r2SCAN+rVV10 gives antiperovskite Ca₃SbN an energy above competing phases of -136 meV/atom.
PBEsol, harmonic gives LiSbTeO6 (P312) (element: Li) a lowest optical phonon at Γ (negative if imaginary) by PBEsol of 124 cm⁻¹, a highest phonon at Γ without the LO shift by PBEsol of 653 cm⁻¹, a lowest phonon among the waves that double the cell (negative if imaginary) by PBEsol of 29 cm⁻¹, a most imaginary phonon (negative, or 0 if there is none) by PBEsol of 0 cm⁻¹, a top of the phonon spectrum by PBEsol of 699 cm⁻¹ and a mean phonon frequency by PBEsol of 377 cm⁻¹.
PBE predicts that Zr2SI2 (P-3m1) has an energy of formation of -1.15 eV/atom.
r2SCAN+rVV10 gives KIO3 (Pna21) an energy of formation of -1.05 eV/atom. When KIO3 (P1) is measured, the formation enthalpy is -121.7 kcal/mol.
r2SCAN with spin-orbit coupling gives PbCdHf₂O₆ (R3) a valley splitting of the valence edge in r2SCAN of 3 meV.
PBEsol, quasi-harmonic to first order gives Zr2CuSb3 (P-4m2) a mean linear thermal expansion at 300 K by PBEsol of 10.8 10⁻⁶/K, a mean linear thermal expansion from 300 to 1000 K by PBEsol of 11.2 10⁻⁶/K, a mean Grüneisen parameter at 300 K by PBEsol of 1.76 and a thermal pressure coefficient at 300 K by PBEsol of 3.32 MPa/K.
r2SCAN gives Ta2Nb (I4/mmm) an energy of formation of 0.00 eV/atom.
HSE06 predicts that ZnInPS (Pmn2₁) has a net moment of 0.00 μB/atom.
isotropic Eliashberg theory in r2SCAN predicts that CaGa (Cmcm) has a superconducting temperature by isotropic Eliashberg theory in r2SCAN of 1.0 K.
G0W0 with the Bethe-Salpeter equation (from r2SCAN) predicts that CaMg₂P₂ (P3̄m1) (remark: estimated for the indirect exciton, with the direct one at 3.39 eV) has a calculated optical gap by G0W0 and the Bethe-Salpeter equation of 2.41 eV.
r2SCAN's bands fitted to HSE06's (with spin-orbit coupling) predicts that TaHS2 (P63/mmc) (temperature: 300, bands: hse06, carriers: holes, doping: 19) has a band gap of the bands used, in HSE06 with spin-orbit coupling of 2.67 eV.
r2SCAN predicts that YbAlF₅ (C2/c) has a volume of 13.5 Å³/atom.
a learned potential, quasi-harmonic to first order, on a structure that the potential relaxed and DFT didn't gives DyRhBi (P6̄2m) a thermal expansion along c at 300 K by a learned potential of 10.1 10⁻⁶/K.
r2SCAN+rVV10 predicts that Sr(SCN)₂ (C2/m) has an energy of formation of -0.54 eV/atom.
HSE06+D3 gives PbFCl-type BiOBr a calculated band gap of 3.01 eV. Experiment gives it a band gap of 2.75 eV (indirect).
r2SCAN+rVV10 predicts that CsLi2As (Pmmn) has a density of 3.49 g/cm³, an energy above competing phases of -11 meV/atom and a cohesive energy of 2.49 eV/atom.
HSE06 predicts that RbAuS (Cmcm) has a calculated least direct gap of 3.10 eV, a density of 5.48 g/cm³ and an energy above competing phases of -24 meV/atom.
HSE06 gives BiTeBr (Pnma) a calculated band gap of 1.79 eV. As measured, BiTeBr (P3m1) has a band gap of 0.47 eV (295 K, indirect, absorption edge).
r2SCAN with spin-orbit coupling predicts that Tl₂HgSiTe₄ (I4̄2m) has an inversion energy by r2SCAN (negative if inverted) of 1.14 eV.
r2SCAN+rVV10 gives AuAlSe₂ (R3̄m) a change of the mean refractive index with pressure of 11.69 10⁻³ per GPa, a largest acousto-optic figure of merit for longitudinal sound of 17.72 10⁻¹⁵ s³/kg and a largest Brillouin figure n⁷p²/ρv of 722.3 10⁻⁹ m² s/kg.
r2SCAN predicts that Cu₃Sb (Fm3̄m) has a density of 8.84 g/cm³, an energy above competing phases of 210 meV/atom, a cohesive energy of 3.35 eV/atom and a states at Fermi level of 0.26 per eV per atom.
r2SCANh predicts that ScW₂C (I4/mmm) has an energy of formation of -0.33 eV/atom.
r2SCAN predicts that HfNbMo₄ (P4/mmm) has a phonon-limited resistivity at 300 K along the best direction of 5.31 μΩ cm, a ratio of the highest to the lowest resistivity by direction of 2.21, a phonon-limited resistivity at 77 K by Ziman's formula in r2SCAN of 0.83 μΩ cm, a rise of the phonon-limited resistivity with temperature at 300 K in r2SCAN of 0.373 % per K, a Drude lifetime of the electrons at 300 K in r2SCAN of 18.9 fs and a plasma energy in r2SCAN of 6.31 eV.
r2SCAN gives NaLaO2 (R-3m) a highest vibration at Γ, without the longitudinal shift of 425 cm⁻¹, a strongest Raman line between 120 and 400 cm⁻¹ of 288 cm⁻¹, a scattering efficiency of the strongest Raman line between 120 and 400 cm⁻¹ of 300.5 10⁻⁹ per cm and steradian, a scattering efficiency of all the Raman lines between 120 and 400 cm⁻¹, longitudinal ones aside of 300.5 10⁻⁹ per cm and steradian and a share of the strongest Raman line between 120 and 400 cm⁻¹ in the spectrum's area of 93 %.